formula & case & functional & remark & C_Q(¹¹⁵In) [MHz] \\
\hline
a-InGaZnO4 (low density, 5.53 g/cc) & In atom (bonded to 5 O; 3.90 Å from the defect) at an O vacancy (charge +2; the missing O was bonded to 2 In, 1 Ga and 1 Zn; nearest metals Ga at 2.0 Å, Zn at 2.0 Å, In at 2.2 Å, In at 2.7 Å and In at 2.8 Å) & LAK on r2SCAN geometries & such values missed their lab check, which had only other elements; a learned potential made the glass & 271 \\